Calculated properties

Within r2SCAN+rVV10, Cs3BN2 (P21/c, no. 14) is found to have a calculated band gap of 2.16 eV.